Relaxed structures from a DFT study of P substituting for Al at the coincidence interface of Al-terminated θ-CuAl2(001) with N-terminated WC-type TaN(0001)

They can include metastable forms and reference structures, such as a clean host or a free molecule. Learned potentials proposed many of the starting structures, and made any amorphous part.

A periodic cell (Al69Cu35N60PTa45), relaxed in r2SCAN with the first 48 atoms held:
210
Lattice="6.0007 6.0007 0 -12.0015 6.0007 0 1.5852 -1.3009 23.6396" pbc="T T T"
Al -7.888 7.92 0.048
Al -6.101 5.564 0.121
Cu -2.649 1.955 0.207
Cu -4.348 3.861 0.344
Cu -5.014 10.534 0.313
Cu 1.982 3.506 0.373
Ta 2.414 3.296 19.545
Ta -8.792 6.501 19.523
Ta 0.441 1.294 19.583
Ta -2.379 2.1 19.61
Ta -5.167 2.895 19.628
Ta -8.007 3.704 19.608
Ta -0.363 4.107 19.622
Ta 4.445 5.267 19.611
Ta -6.003 5.741 19.588
Ta 1.62 6.073 19.624
Ta -3.972 7.672 19.572
Ta -6.811 8.509 19.629
Ta -4.737 10.483 19.587
Ta -3.17 4.881 19.679
Ta -1.151 6.881 19.659
N 3.539 2.09 20.931
N -4.884 4.519 20.934
N -5.588 7.357 20.91
N 1.65 0.088 20.95
N -1.157 0.886 21.026
N -3.944 1.644 20.988
N 0.851 2.896 20.973
N -1.916 3.66 20.967
N 5.71 4.121 21.015
N 2.834 4.846 21.013
N -7.643 5.353 20.952
N 0.045 5.705 20.963
N -2.757 6.54 20.968
N -3.585 9.213 20.992
N -0.752 8.518 21.182
Al 0.135 -0.305 21.998
Al -0.708 2.571 22.012
Al -6.489 4.3 21.966
Al 3.184 6.413 22.008
Al -2.411 8.03 22.04
Al -5.239 8.851 21.987
Al 2.431 3.262 22.124
Cu -4.394 6.072 22.137
Al -8.789 6.513 22.086
Al 0.871 7.958 22.419
Cu -2.256 4.601 22.759
Al 0.235 5.35 22.809
Cu -0.274 2.591 0.2
Cu 0.599 7.694 0.6
Cu 4.333 4.42 0.703
Cu -1.956 4.682 0.659
Cu -8.534 5.211 0.702
Cu -5.385 7.994 0.724
Al -10.401 6.844 1.051
Al 2.283 5.906 1.438
Al -3.257 8.951 1.624
Al -3.896 6.055 1.687
Al -1.095 0.754 1.855
Al -1.281 6.959 2.022
Al 0.162 4.21 2.138
Al -5.961 3.817 2.215
Al -3.088 2.772 2.311
Al -7.174 6.762 2.302
Al -8.928 8.774 2.42
Al -5.967 9.912 2.418
Cu 0.822 1.903 3.131
Cu -8.103 4.634 3.106
Cu -2.112 4.873 3.109
Cu 0.851 7.635 3.123
Cu -5.072 7.718 3.151
Cu 3.927 4.861 3.252
Al -1.177 2.759 4.348
Al -9.229 6.725 4.266
Al -4.249 3.841 4.429
Al 5.934 5.802 4.448
Al -3.08 6.837 4.375
Al 2.895 6.804 4.359
Al -4.129 9.802 4.375
Al -6.085 5.686 4.473
Al -0.099 5.753 4.491
Al -7.246 8.656 4.508
Al -1.172 8.692 4.457
Al 1.798 3.861 4.595
Cu -8.167 4.796 5.515
Cu -2.166 4.804 5.504
Cu -5.117 7.775 5.528
Cu 0.858 7.765 5.644
Cu 0.817 1.783 5.73
Cu 3.898 4.804 5.755
Al -3.141 2.855 6.619
Al -1.322 0.955 6.694
Al -0.198 3.873 6.734
Al -4.205 5.731 6.68
Al -10.15 5.754 6.689
Al -6.087 9.74 6.677
Al -6.176 3.826 6.757
Al 1.819 5.73 6.77
Al -7.165 6.827 6.772
Al -1.206 6.808 6.8
Al -3.107 8.771 6.757
Al 2.939 2.699 6.858
Cu -8.229 4.787 7.955
Cu -2.134 4.784 7.986
Cu -5.074 7.82 7.962
Al 0.729 1.891 8.298
Al 0.975 7.772 8.273
Al 3.897 4.846 8.352
Cu -4.372 4.07 8.666
Al -5.013 10.457 8.941
Al -2.323 2.39 9.064
Al -6.15 5.785 9.093
Al -3.344 6.533 9.118
Al -8.841 6.817 9.074
Cu -6.761 3.21 9.207
Cu -6.995 8.621 9.202
Cu -0.221 3.986 9.314
Cu 1.76 5.781 9.304
Cu -0.874 6.563 9.328
Cu -3.229 8.983 9.333
P -0.513 0.236 9.446
Cu 2.437 3.213 9.366
Al -9.238 4.917 11.239
Al -2.249 7.994 11.246
Al 2.028 1.631 11.333
Al -0.878 2.529 11.34
Al 4.086 3.67 11.289
Al 1.26 4.452 11.272
Al -1.52 5.215 11.28
Al 3.202 6.605 11.283
Al -7.176 6.899 11.278
Al 0.516 7.236 11.262
Al -5.199 8.953 11.253
Al -6.312 4.1 11.351
Al -4.384 6.022 11.379
N 0.833 2.855 12.319
N 2.869 4.874 12.307
N -7.586 5.269 12.314
N -5.552 7.304 12.303
N -0.742 8.463 12.35
N -3.553 9.271 12.34
N -1.257 0.971 12.391
N -1.922 3.732 12.421
N -4.823 4.533 12.422
N 0.055 5.668 12.386
N -10.308 6.085 12.389
N -2.742 6.472 12.361
N 1.996 7.635 12.405
N -8.356 8.069 12.355
N -6.376 10.018 12.383
Ta 0.413 1.266 13.761
Ta -2.402 2.117 13.792
Ta -5.155 2.886 13.79
Ta 2.438 3.281 13.803
Ta -0.357 4.085 13.833
Ta -3.169 4.875 13.797
Ta 4.448 5.301 13.753
Ta -5.978 5.693 13.823
Ta 1.638 6.075 13.824
Ta -8.767 6.478 13.812
Ta -1.159 6.88 13.834
Ta -3.961 7.694 13.809
Ta -6.764 8.483 13.813
Ta -1.975 9.68 13.807
Ta -4.785 10.5 13.762
N 1.621 0.086 15.224
N -1.18 0.894 15.227
N 3.625 2.095 15.243
N 0.828 2.878 15.238
N 5.629 4.093 15.228
N -4.773 4.491 15.25
N 2.843 4.89 15.238
N -7.575 5.277 15.25
N -3.573 9.291 15.241
N -3.981 1.69 15.256
N -1.974 3.7 15.259
N 0.028 5.694 15.272
N -2.769 6.486 15.259
N -5.564 7.294 15.252
N -0.767 8.489 15.256
Ta 0.423 1.287 16.678
Ta -2.373 2.09 16.705
Ta -5.171 2.889 16.715
Ta 2.429 3.291 16.681
Ta -7.966 3.681 16.702
Ta -0.372 4.089 16.714
Ta -3.17 4.887 16.724
Ta 4.433 5.292 16.687
Ta -5.969 5.688 16.703
Ta 1.633 6.091 16.713
Ta -8.774 6.486 16.677
Ta -1.167 6.888 16.727
Ta -3.966 7.683 16.699
Ta -6.77 8.493 16.697
Ta -4.772 10.486 16.682
N 1.614 0.092 18.102
N -1.174 0.889 18.123
N -3.977 1.698 18.149
N 3.623 2.1 18.102
N 0.822 2.887 18.112
N 5.629 4.094 18.128
N 2.838 4.897 18.125
N -7.579 5.292 18.117
N -5.589 7.307 18.118
N -3.571 9.29 18.12
N -1.981 3.696 18.156
N -4.776 4.495 18.156
N 0.027 5.698 18.152
N -2.764 6.477 18.157
N -0.771 8.497 18.153

A periodic cell (Al69Cu35N60PTa45), relaxed in r2SCAN with the first 48 atoms held:
210
Lattice="6.0007 6.0007 0 -12.0015 6.0007 0 1.5852 -1.3009 23.6396" pbc="T T T"
Al -7.888 7.92 0.048
Al -6.101 5.564 0.121
Cu -2.649 1.955 0.207
Cu -4.348 3.861 0.344
Cu -5.014 10.534 0.313
Cu 1.982 3.506 0.373
Ta 2.414 3.296 19.545
Ta -8.792 6.501 19.523
Ta 0.441 1.294 19.583
Ta -2.379 2.1 19.61
Ta -5.167 2.895 19.628
Ta -8.007 3.704 19.608
Ta -0.363 4.107 19.622
Ta 4.445 5.267 19.611
Ta -6.003 5.741 19.588
Ta 1.62 6.073 19.624
Ta -3.972 7.672 19.572
Ta -6.811 8.509 19.629
Ta -4.737 10.483 19.587
Ta -3.17 4.881 19.679
Ta -1.151 6.881 19.659
N 3.539 2.09 20.931
N -4.884 4.519 20.934
N -5.588 7.357 20.91
N 1.65 0.088 20.95
N -1.157 0.886 21.026
N -3.944 1.644 20.988
N 0.851 2.896 20.973
N -1.916 3.66 20.967
N 5.71 4.121 21.015
N 2.834 4.846 21.013
N -7.643 5.353 20.952
N 0.045 5.705 20.963
N -2.757 6.54 20.968
N -3.585 9.213 20.992
N -0.752 8.518 21.182
Al 0.135 -0.305 21.998
Al -0.708 2.571 22.012
Al -6.489 4.3 21.966
Al 3.184 6.413 22.008
Al -2.411 8.03 22.04
Al -5.239 8.851 21.987
Al 2.431 3.262 22.124
Cu -4.394 6.072 22.137
Al -8.789 6.513 22.086
Al 0.871 7.958 22.419
Cu -2.256 4.601 22.759
Al 0.235 5.35 22.809
Cu -0.261 2.576 0.236
Cu 0.581 7.691 0.605
Cu 4.328 4.393 0.699
Cu -1.962 4.669 0.668
Cu -8.522 5.141 0.699
Cu -5.394 7.973 0.739
Al -10.368 6.817 1.027
Al 2.28 5.902 1.393
Al -3.918 6.024 1.708
Al -3.277 8.909 1.672
Al -1.08 0.696 1.798
Al -1.298 6.9 2.036
Al -5.991 3.758 2.205
Al 0.147 4.216 2.158
Al -3.124 2.714 2.327
Al -7.199 6.717 2.3
Al -8.925 8.729 2.426
Al -5.996 9.855 2.417
Cu 0.794 1.875 3.073
Cu -8.129 4.596 3.122
Cu -2.146 4.82 3.128
Cu 0.826 7.548 3.142
Cu 3.895 4.84 3.211
Cu -5.112 7.667 3.188
Al -9.256 6.699 4.303
Al -1.195 2.703 4.372
Al -4.293 3.756 4.435
Al 5.894 5.757 4.433
Al 2.863 6.733 4.428
Al -3.114 6.779 4.383
Al -1.209 8.639 4.446
Al -4.182 9.769 4.378
Al -6.138 5.617 4.473
Al -0.12 5.653 4.54
Al 1.775 3.804 4.591
Al -7.28 8.631 4.561
Cu -2.204 4.733 5.536
Cu -8.225 4.755 5.54
Cu 0.804 1.723 5.64
Cu -5.166 7.719 5.57
Cu 3.874 4.746 5.699
Cu 0.803 7.668 5.653
Al -3.163 2.729 6.595
Al -4.279 5.592 6.635
Al -10.255 5.75 6.735
Al -3.186 8.751 6.674
Al -1.242 0.828 6.765
Al -0.217 3.671 6.825
Al -6.256 3.759 6.763
Al -1.296 6.74 6.75
Al -7.234 6.759 6.777
Al -6.2 9.698 6.828
Al 2.819 2.7 6.89
Al 1.878 5.526 6.889
Cu -8.354 4.691 8.022
Cu -2.217 4.69 8.021
Cu -5.106 7.62 7.984
Al 0.817 7.594 8.207
Cu -4.451 3.849 8.6
Al 0.465 1.524 8.884
Al 4.285 5.124 8.869
Al -2.378 2.134 9.008
Al -8.871 6.859 9.03
Al -4.839 10.409 8.975
Al -6.246 5.627 9.088
P -3.664 6.143 9.17
Cu -3.193 8.55 9.17
Cu -6.972 8.666 9.184
Cu -0.796 9.137 9.25
Cu 2.37 3.3 9.275
Cu -0.25 3.999 9.311
Cu 1.911 5.846 9.345
Cu -1.196 6.605 9.3
Al 4.01 3.686 11.227
Al -9.19 4.908 11.174
Al 6.005 5.736 11.165
Al -7.171 6.916 11.221
Al 0.527 7.233 11.182
Al -5.172 8.937 11.193
Al 2.008 1.724 11.273
Al -0.832 2.552 11.269
Al -6.306 4.115 11.349
Al 1.256 4.472 11.261
Al -1.48 5.21 11.286
Al 3.176 6.555 11.291
Al -2.229 8.028 11.259
Al -4.402 6.042 11.373
N -1.173 0.899 12.306
N -7.597 5.293 12.311
N -10.381 6.097 12.313
N -2.754 6.48 12.305
N -5.554 7.324 12.281
N -8.363 8.087 12.336
N -3.554 9.302 12.313
N -6.368 10.111 12.303
N 0.838 2.882 12.36
N -1.906 3.712 12.401
N -4.815 4.546 12.403
N 2.857 4.874 12.357
N 0.062 5.686 12.382
N 2.007 7.635 12.395
N -0.732 8.478 12.356
Ta 0.422 1.294 13.799
Ta -2.387 2.113 13.772
Ta -5.147 2.893 13.777
Ta 2.44 3.289 13.813
Ta -7.973 3.694 13.798
Ta -0.357 4.092 13.828
Ta -3.165 4.878 13.777
Ta 4.434 5.3 13.797
Ta -5.98 5.708 13.81
Ta 1.637 6.086 13.824
Ta -8.775 6.492 13.789
Ta -1.159 6.89 13.816
Ta -3.963 7.706 13.791
Ta -6.764 8.503 13.787
Ta -4.771 10.502 13.782
N 1.624 0.093 15.224
N -1.179 0.9 15.234
N -3.973 1.7 15.241
N 3.635 2.095 15.225
N 0.828 2.89 15.243
N -1.976 3.699 15.242
N 5.631 4.098 15.226
N -4.771 4.5 15.233
N 2.838 4.896 15.245
N -7.578 5.292 15.232
N -2.772 6.493 15.239
N -5.568 7.307 15.232
N -0.765 8.498 15.241
N -3.57 9.298 15.227
N 0.026 5.703 15.264
Ta 0.424 1.292 16.687
Ta -2.372 2.095 16.702
Ta -5.17 2.895 16.708
Ta 2.431 3.295 16.686
Ta -7.965 3.687 16.697
Ta -0.374 4.096 16.713
Ta -3.171 4.893 16.715
Ta 4.434 5.296 16.697
Ta -5.968 5.694 16.695
Ta 1.631 6.098 16.713
Ta -8.771 6.491 16.672
Ta -1.168 6.894 16.719
Ta -3.965 7.688 16.692
Ta -6.768 8.496 16.691
Ta -4.77 10.49 16.686
N 1.616 0.094 18.1
N -1.175 0.893 18.123
N -3.977 1.702 18.145
N 3.625 2.101 18.097
N 0.821 2.891 18.112
N 5.63 4.095 18.126
N -4.776 4.498 18.149
N 2.837 4.9 18.124
N -7.578 5.295 18.11
N 0.025 5.702 18.149
N -5.588 7.309 18.111
N -0.771 8.5 18.147
N -3.569 9.291 18.115
N -1.981 3.698 18.151
N -2.764 6.479 18.15

A periodic cell (Al69Cu35N60PTa45), relaxed in r2SCAN with the first 48 atoms held:
210
Lattice="6.0007 6.0007 0 -12.0015 6.0007 0 1.5852 -1.3009 23.6396" pbc="T T T"
Al -7.888 7.92 0.048
Al -6.101 5.564 0.121
Cu -2.649 1.955 0.207
Cu -4.348 3.861 0.344
Cu -5.014 10.534 0.313
Cu 1.982 3.506 0.373
Ta 2.414 3.296 19.545
Ta -8.792 6.501 19.523
Ta 0.441 1.294 19.583
Ta -2.379 2.1 19.61
Ta -5.167 2.895 19.628
Ta -8.007 3.704 19.608
Ta -0.363 4.107 19.622
Ta 4.445 5.267 19.611
Ta -6.003 5.741 19.588
Ta 1.62 6.073 19.624
Ta -3.972 7.672 19.572
Ta -6.811 8.509 19.629
Ta -4.737 10.483 19.587
Ta -3.17 4.881 19.679
Ta -1.151 6.881 19.659
N 3.539 2.09 20.931
N -4.884 4.519 20.934
N -5.588 7.357 20.91
N 1.65 0.088 20.95
N -1.157 0.886 21.026
N -3.944 1.644 20.988
N 0.851 2.896 20.973
N -1.916 3.66 20.967
N 5.71 4.121 21.015
N 2.834 4.846 21.013
N -7.643 5.353 20.952
N 0.045 5.705 20.963
N -2.757 6.54 20.968
N -3.585 9.213 20.992
N -0.752 8.518 21.182
Al 0.135 -0.305 21.998
Al -0.708 2.571 22.012
Al -6.489 4.3 21.966
Al 3.184 6.413 22.008
Al -2.411 8.03 22.04
Al -5.239 8.851 21.987
Al 2.431 3.262 22.124
Cu -4.394 6.072 22.137
Al -8.789 6.513 22.086
Al 0.871 7.958 22.419
Cu -2.256 4.601 22.759
Al 0.235 5.35 22.809
Cu -0.263 2.598 0.236
Cu 0.584 7.698 0.61
Cu 4.336 4.392 0.691
Cu -1.964 4.688 0.661
Cu -8.521 5.167 0.696
Cu -5.393 7.985 0.74
Al -10.358 6.827 1.016
Al 2.299 5.921 1.381
Al -3.91 6.048 1.702
Al -3.273 8.938 1.652
Al -1.059 0.701 1.759
Al 0.151 4.282 2.125
Al -1.295 6.954 2.051
Al -5.952 3.783 2.229
Al -3.09 2.738 2.328
Al -7.169 6.736 2.3
Al -8.887 8.751 2.403
Al -5.977 9.895 2.424
Cu 0.813 1.934 3.026
Cu -8.106 4.615 3.106
Cu -2.133 4.858 3.117
Cu 3.904 4.871 3.186
Cu 0.859 7.577 3.153
Cu -5.088 7.713 3.185
Al -9.241 6.715 4.22
Al -1.161 2.754 4.344
Al 5.897 5.805 4.397
Al -3.099 6.817 4.396
Al 2.917 6.786 4.43
Al -4.155 9.811 4.388
Al -4.26 3.805 4.45
Al 1.792 3.866 4.529
Al -6.091 5.671 4.489
Al -0.113 5.706 4.546
Al -1.185 8.672 4.465
Al -7.282 8.667 4.558
Cu -8.189 4.792 5.511
Cu -2.18 4.773 5.521
Cu 0.841 1.769 5.581
Cu -5.147 7.798 5.558
Cu 3.87 4.793 5.661
Cu 0.843 7.724 5.662
Al -3.07 2.751 6.582
Al -10.208 5.787 6.626
Al -4.227 5.704 6.678
Al -3.128 8.764 6.745
Al -1.107 0.825 6.806
Al 2.824 2.767 6.848
Al -0.158 3.699 6.764
Al -6.221 3.813 6.758
Al 1.877 5.594 6.849
Al -7.21 6.838 6.776
Al -1.25 6.76 6.812
Al -6.223 9.796 6.813
Cu -2.098 4.661 8.001
Cu -8.309 4.804 7.963
Cu -5.102 7.814 7.983
Al 0.941 7.734 8.208
Cu -4.38 4.013 8.628
Al 4.132 5.115 8.845
Al -4.957 10.622 8.944
Al -2.297 2.185 9.011
Al -8.939 6.863 9.024
Al -6.15 5.745 9.068
Al -3.358 6.446 9.092
Cu -6.777 3.217 9.194
Cu -7.058 8.643 9.156
Cu 2.36 3.287 9.285
Cu -0.192 3.898 9.305
Cu 1.746 5.811 9.326
Cu -0.911 6.561 9.318
Cu -3.249 8.919 9.279
P 0.608 1.471 9.374
Al 4.013 3.696 11.229
Al -9.171 4.877 11.166
Al 5.988 5.719 11.197
Al 3.173 6.557 11.245
Al -7.192 6.914 11.219
Al 0.516 7.235 11.243
Al -2.231 7.973 11.209
Al -5.168 8.903 11.159
Al 2.031 1.715 11.333
Al -0.845 2.56 11.293
Al -6.307 4.101 11.333
Al 1.242 4.478 11.288
Al -1.524 5.203 11.258
Al -4.389 6.024 11.366
N -1.17 0.895 12.289
N -7.596 5.285 12.302
N -10.381 6.083 12.307
N -5.566 7.318 12.287
N -8.36 8.088 12.346
N -0.742 8.465 12.341
N -3.568 9.29 12.326
N -6.369 10.097 12.302
N 0.837 2.884 12.372
N -1.914 3.715 12.41
N -4.827 4.537 12.412
N 2.854 4.876 12.357
N 0.047 5.673 12.39
N -2.748 6.475 12.353
N 2.014 7.628 12.39
Ta 0.421 1.29 13.8
Ta -2.39 2.109 13.771
Ta -5.152 2.888 13.778
Ta 2.439 3.289 13.82
Ta -0.361 4.09 13.836
Ta -3.17 4.874 13.786
Ta 4.432 5.297 13.797
Ta -5.984 5.701 13.807
Ta 1.637 6.082 13.826
Ta -8.775 6.483 13.792
Ta -1.162 6.884 13.825
Ta -3.965 7.699 13.791
Ta -6.765 8.498 13.789
Ta -1.976 9.685 13.791
Ta -4.772 10.492 13.779
N 1.623 0.088 15.223
N -1.179 0.898 15.234
N -3.974 1.696 15.241
N 3.634 2.091 15.228
N 0.828 2.887 15.246
N -1.979 3.695 15.246
N 5.631 4.095 15.227
N -4.776 4.495 15.236
N 2.838 4.894 15.246
N -7.581 5.286 15.231
N -2.774 6.489 15.246
N -5.571 7.302 15.233
N -0.768 8.495 15.243
N -3.572 9.293 15.227
N 0.025 5.699 15.269
Ta 0.423 1.289 16.688
Ta -2.373 2.093 16.702
Ta -5.172 2.893 16.709
Ta 2.43 3.293 16.689
Ta -7.966 3.684 16.696
Ta -0.375 4.093 16.716
Ta -3.173 4.89 16.717
Ta 4.433 5.294 16.698
Ta -5.97 5.691 16.695
Ta 1.63 6.096 16.715
Ta -8.773 6.488 16.673
Ta -1.169 6.892 16.722
Ta -3.967 7.685 16.693
Ta -6.769 8.494 16.692
Ta -4.771 10.488 16.685
N 1.615 0.093 18.1
N -1.176 0.891 18.123
N -3.977 1.7 18.145
N 3.625 2.1 18.098
N 0.821 2.89 18.113
N 5.629 4.094 18.127
N 2.837 4.899 18.125
N -7.579 5.293 18.11
N 0.025 5.701 18.15
N -5.589 7.307 18.112
N -0.772 8.499 18.148
N -3.57 9.29 18.115
N -1.982 3.697 18.152
N -4.777 4.497 18.15
N -2.765 6.478 18.151

A periodic cell (Al69Cu35N60PTa45), relaxed in r2SCAN with the first 48 atoms held:
210
Lattice="6.0007 6.0007 0 -12.0015 6.0007 0 1.5852 -1.3009 23.6396" pbc="T T T"
Al -7.888 7.92 0.048
Al -6.101 5.564 0.121
Cu -2.649 1.955 0.207
Cu -4.348 3.861 0.344
Cu -5.014 10.534 0.313
Cu 1.982 3.506 0.373
Ta 2.414 3.296 19.545
Ta -8.792 6.501 19.523
Ta 0.441 1.294 19.583
Ta -2.379 2.1 19.61
Ta -5.167 2.895 19.628
Ta -8.007 3.704 19.608
Ta -0.363 4.107 19.622
Ta 4.445 5.267 19.611
Ta -6.003 5.741 19.588
Ta 1.62 6.073 19.624
Ta -3.972 7.672 19.572
Ta -6.811 8.509 19.629
Ta -4.737 10.483 19.587
Ta -3.17 4.881 19.679
Ta -1.151 6.881 19.659
N 3.539 2.09 20.931
N -4.884 4.519 20.934
N -5.588 7.357 20.91
N 1.65 0.088 20.95
N -1.157 0.886 21.026
N -3.944 1.644 20.988
N 0.851 2.896 20.973
N -1.916 3.66 20.967
N 5.71 4.121 21.015
N 2.834 4.846 21.013
N -7.643 5.353 20.952
N 0.045 5.705 20.963
N -2.757 6.54 20.968
N -3.585 9.213 20.992
N -0.752 8.518 21.182
Al 0.135 -0.305 21.998
Al -0.708 2.571 22.012
Al -6.489 4.3 21.966
Al 3.184 6.413 22.008
Al -2.411 8.03 22.04
Al -5.239 8.851 21.987
Al 2.431 3.262 22.124
Cu -4.394 6.072 22.137
Al -8.789 6.513 22.086
Al 0.871 7.958 22.419
Cu -2.256 4.601 22.759
Al 0.235 5.35 22.809
Cu -0.272 2.619 0.248
Cu 0.567 7.705 0.602
Cu 4.318 4.421 0.669
Cu -1.99 4.703 0.665
Cu -8.528 5.168 0.686
Cu -5.397 7.992 0.724
Al -10.37 6.832 1.01
Al 2.285 5.936 1.375
Al -3.295 8.944 1.639
Al -3.941 6.048 1.716
Al -1.087 0.723 1.773
Al -1.329 6.975 2.035
Al 0.124 4.346 2.102
Al -5.982 3.812 2.22
Al -3.121 2.759 2.317
Al -7.193 6.751 2.281
Al -8.903 8.773 2.389
Al -6.01 9.905 2.394
Cu 0.779 1.987 2.992
Cu -8.14 4.637 3.091
Cu -2.16 4.889 3.131
Cu 0.81 7.618 3.142
Cu 3.88 4.898 3.192
Cu -5.117 7.724 3.173
Al -9.252 6.764 4.215
Al -1.231 2.796 4.339
Al -4.168 9.814 4.343
Al -4.283 3.843 4.432
Al 5.883 5.819 4.389
Al -3.141 6.845 4.401
Al 2.854 6.807 4.416
Al 1.763 3.94 4.497
Al -6.128 5.695 4.458
Al -7.306 8.705 4.513
Al -1.222 8.702 4.455
Al -0.153 5.753 4.556
Cu 0.741 1.832 5.504
Cu -8.24 4.816 5.491
Cu -2.219 4.823 5.541
Cu -5.188 7.809 5.558
Cu 3.845 4.8 5.717
Cu 0.79 7.769 5.667
Al -5.952 10.013 6.499
Al -3.162 2.833 6.588
Al -7.328 6.878 6.633
Al -1.263 0.925 6.726
Al -6.26 3.853 6.748
Al -4.281 5.756 6.698
Al -10.175 5.995 6.696
Al 2.546 2.784 6.809
Al -0.219 3.738 6.813
Al -1.323 6.843 6.814
Al -3.188 8.849 6.796
Al 1.85 5.679 6.871
Cu -2.162 4.785 8.016
Cu -8.286 4.899 7.953
Cu -5.23 7.974 7.971
Cu -7.489 9.095 8.142
Al 0.871 7.801 8.214
Cu -4.385 4.054 8.678
Al 0.445 1.522 8.934
Al 4.114 5.375 8.949
Al -4.987 10.722 8.879
Al -2.337 2.298 9.005
Al -6.163 5.663 9.001
Al -8.846 7.002 9.026
Al -3.412 6.612 9.102
Cu -6.836 3.273 9.235
Cu 2.273 3.401 9.274
Cu -0.268 3.971 9.328
Cu -0.944 6.606 9.344
Cu -3.305 9.077 9.342
Cu 1.686 5.907 9.355
P -6.645 7.809 9.791
Al 4.008 3.605 11.237
Al -9.096 4.914 11.216
Al 5.984 5.731 11.194
Al -2.249 7.989 11.237
Al 2.062 1.708 11.312
Al -0.813 2.549 11.305
Al 1.249 4.473 11.294
Al -1.517 5.212 11.293
Al 3.16 6.533 11.291
Al 0.512 7.231 11.279
Al -5.126 8.823 11.32
Al -6.339 4.122 11.41
Al -4.41 6.075 11.426
N -1.176 0.892 12.303
N -10.377 6.07 12.285
N -0.725 8.445 12.344
N -6.359 10.083 12.252
N 3.576 2.145 12.415
N 0.834 2.873 12.361
N -1.904 3.704 12.414
N -4.807 4.533 12.412
N 2.852 4.879 12.363
N -7.587 5.218 12.369
N 0.055 5.667 12.4
N -2.723 6.46 12.361
N 2.02 7.627 12.405
N -3.539 9.28 12.358
N -5.462 7.303 12.45
Ta 0.428 1.28 13.801
Ta -2.383 2.103 13.781
Ta -5.14 2.886 13.79
Ta 2.437 3.289 13.823
Ta -0.356 4.082 13.842
Ta -3.161 4.864 13.796
Ta 4.439 5.287 13.793
Ta -5.983 5.71 13.798
Ta 1.642 6.078 13.839
Ta -8.75 6.488 13.751
Ta -1.148 6.875 13.839
Ta -3.934 7.688 13.842
Ta -6.764 8.471 13.76
Ta -1.963 9.675 13.814
Ta -4.764 10.489 13.783
N 1.634 0.086 15.22
N -1.174 0.891 15.238
N 3.637 2.088 15.223
N 5.634 4.086 15.226
N -4.768 4.491 15.25
N -7.575 5.286 15.235
N -5.562 7.297 15.246
N -3.966 1.692 15.254
N 0.828 2.879 15.255
N -1.971 3.687 15.257
N 2.845 4.894 15.256
N 0.033 5.691 15.282
N -2.757 6.475 15.27
N -0.754 8.487 15.261
N -3.569 9.299 15.255
Ta 0.429 1.284 16.687
Ta -2.368 2.088 16.707
Ta -5.166 2.89 16.715
Ta 2.434 3.289 16.689
Ta -7.961 3.683 16.703
Ta -0.37 4.087 16.72
Ta -3.168 4.885 16.724
Ta 4.439 5.288 16.697
Ta -5.966 5.689 16.695
Ta 1.637 6.091 16.72
Ta -8.768 6.486 16.664
Ta -1.162 6.888 16.731
Ta -3.962 7.682 16.706
Ta -6.766 8.491 16.686
Ta -4.768 10.486 16.684
N 1.619 0.091 18.102
N -1.173 0.888 18.126
N 3.628 2.098 18.098
N 0.823 2.886 18.116
N 5.631 4.091 18.129
N 2.84 4.897 18.129
N -7.577 5.293 18.114
N -5.588 7.307 18.116
N -3.568 9.291 18.122
N -3.974 1.698 18.15
N -1.979 3.694 18.157
N -4.775 4.496 18.156
N 0.028 5.698 18.155
N -2.761 6.475 18.159
N -0.768 8.497 18.155
